Task: estimate the GGA-PBE result for HfZrCuP in P21/m.
Answer: density of states within about 0.2 eV of the Fermi energy 0.656 states/eV per atom

Q: What does WC give for Mn6AlBSb in P-6 (non-spin-polarized)?
A: The density of states within about 0.2 eV of the Fermi energy is 2.081 states/eV per atom.

Q: What does LDA+SOC give for MoSn in P213?
A: The density of states within about 0.2 eV of the Fermi energy is 0.986 states/eV per atom.

Task: estimate the GGA-PBEsol result for Cd2ReC2 in Imm2.
Answer: density of states within about 0.2 eV of the Fermi energy 0.390 states/eV per atom

Task: estimate the r²SCAN+D3(BJ) result for tetragonal MoO2.
Answer: density of states within about 0.2 eV of the Fermi energy 0.204 states/eV per atom, spin polarization P close to the Fermi level 100 %, highest spin moment of any atom 1.857 μ_B and energy per atom referenced to the Fd-3m structure -378.4 meV/atom

Q: What does SCAN give for TaWTe4 in P-6m2?
A: The density of states within about 0.2 eV of the Fermi energy is 0.505 states/eV per atom.

Q: What does RPBE give for BaAl4 in I4/mmm ((001) biaxial strain, ε = +4.5%)?
A: The density of states within about 0.2 eV of the Fermi energy is 0.348 states/eV per atom, the strain energy Es is 23.82 meV/atom and the mean in-plane stress (negative in compression) is 3.121 GPa.

Task: estimate the rSCAN result for CaZn2 in P6/mmm.
Answer: density of states within about 0.2 eV of the Fermi energy 0.627 states/eV per atom and average electron speed at the Fermi level 6.331 10⁵ m/s

Task: estimate the GGA-PBE result for TiPtSi2 in Pmn21 ((001) biaxial strain, ε = +1%).
Answer: density of states within about 0.2 eV of the Fermi energy 0.382 states/eV per atom, strain energy Es 2.280 meV/atom and mean in-plane stress (negative in compression) 2.439 GPa

Task: estimate the r²SCAN result for LaPd2P2 in I4/mmm ((001) biaxial strain, ε = +3.6%).
Answer: density of states within about 0.2 eV of the Fermi energy 0.309 states/eV per atom, strain energy Es 21.80 meV/atom and mean in-plane stress (negative in compression) 5.310 GPa

Q: What does GGA-PBE give for an isolated sheet of WZrS4?
A: The density of states within about 0.2 eV of the Fermi energy is 0.583 states/eV per atom.

Task: estimate the GGA-PBEsol result for RhCoAl2 in P4/mmm.
Answer: density of states within about 0.2 eV of the Fermi energy 0.365 states/eV per atom, average electron speed at the Fermi level 3.504 10⁵ m/s, spin polarization P close to the Fermi level 20.99 % and highest spin moment of any atom 0.227 μ_B

Task: estimate the MS2 result for RuIr in P4/mmm.
Answer: density of states within about 0.2 eV of the Fermi energy 0.910 states/eV per atom and average electron speed at the Fermi level 6.823 10⁵ m/s

Q: What does GGA-PBE give for In2O2Te in I4/mmm?
A: The density of states within about 0.2 eV of the Fermi energy is 0.214 states/eV per atom.

Q: What does GGA-PBE give for Ti2Nb2CoRu3 in Fmmm (-2.25% biaxial strain in the (100) plane) (remark: doubtful)?
A: The density of states within about 0.2 eV of the Fermi energy is 1.099 states/eV per atom.

Task: estimate the r²SCAN result for Ag2CuSn in P3m1 (pressure: 7.5 GPa).
Answer: density of states within about 0.2 eV of the Fermi energy 0.316 states/eV per atom

Task: estimate the LDA result for AuSbAsCl in P3m1.
Answer: density of states within about 0.2 eV of the Fermi energy 0.412 states/eV per atom

Q: What does PBE+U give for Ba2FeTaO6 in P4/mmm (pressure: 12 GPa)?
A: The density of states within about 0.2 eV of the Fermi energy is 0.041 states/eV per atom, the spin polarization P close to the Fermi level is 41.49 % and the highest spin moment of any atom is 4.189 μ_B.

Q: What does revPBE give for Sr2AgO4 in I4/mmm (remark: doubtful)?
A: The density of states within about 0.2 eV of the Fermi energy is 0.138 states/eV per atom.

Task: estimate the GGA-PBEsol result for Hf2Nb2CrN5 in R3m (-4.5% biaxial strain in (0001), no Poisson relaxation).
Answer: density of states within about 0.2 eV of the Fermi energy 0.308 states/eV per atom, highest spin moment of any atom 1.940 μ_B, strain energy Es 104.1 meV/atom and mean in-plane stress (negative in compression) -39.14 GPa

Task: estimate the WC result for RuCoPtNi in P4mm.
Answer: density of states within about 0.2 eV of the Fermi energy 1.232 states/eV per atom, average electron speed at the Fermi level 2.900 10⁵ m/s, spin polarization P close to the Fermi level -26.63 % and highest spin moment of any atom 1.204 μ_B

Q: What does LDA give for NbTi2MoC4 in Cmm2?
A: The density of states within about 0.2 eV of the Fermi energy is 0.777 states/eV per atom.

Q: What does WC give for Co6Pd in C2/m ((100) biaxial strain, ε = -3%)?
A: The density of states within about 0.2 eV of the Fermi energy is 1.044 states/eV per atom, the spin polarization P close to the Fermi level is -69.04 % and the highest spin moment of any atom is 1.670 μ_B.

Task: estimate the GGA-PBE result for Ag2PdSn in Pm (-1% uniaxial strain along [001]).
Answer: density of states within about 0.2 eV of the Fermi energy 0.386 states/eV per atom, strain energy Es 0.487 meV/atom and σ_uniaxial (tensile > 0) -0.806 GPa

Task: estimate the GGA-PBE result for NbSSe in P-6m2.
Answer: density of states within about 0.2 eV of the Fermi energy 0.847 states/eV per atom

Q: What does WC give for HfWTi3C5 in R3m (-1.5% biaxial strain in the (0001) plane)?
A: The density of states within about 0.2 eV of the Fermi energy is 0.216 states/eV per atom.

Task: estimate the PBEsol+SOC result for orthorhombic NiGe (sheared by +2.25% between the [001] and [010] axes) (remark: doubtful: the k-mesh, or the interpolation on it, may be too coarse).
Answer: density of states within about 0.2 eV of the Fermi energy 0.309 states/eV per atom

Task: estimate the GGA-PBEsol result for PtPdGeSi in P21/m ((100) biaxial strain, ε = -0.5%).
Answer: density of states within about 0.2 eV of the Fermi energy 0.257 states/eV per atom, strain energy Es 0.570 meV/atom and mean in-plane stress (negative in compression) -1.142 GPa

Task: estimate the LDA result for GaBNP in P3m1.
Answer: density of states within about 0.2 eV of the Fermi energy 0.148 states/eV per atom

Task: estimate the GGA-PBE result for ZnGeNAs in P3m1 (pressure: 7.5 GPa).
Answer: density of states within about 0.2 eV of the Fermi energy 0.498 states/eV per atom

Q: What does LDA give for GeSb2Te4 in R-3m (remark: doubtful)?
A: The density of states within about 0.2 eV of the Fermi energy is 0.326 states/eV per atom.

Q: What does GGA-PBE give for Gd2NiAlO6 in P4/mmm (pressure: 4.5 GPa)?
A: The density of states within about 0.2 eV of the Fermi energy is 0.099 states/eV per atom and the spin polarization P close to the Fermi level is 0.69 %.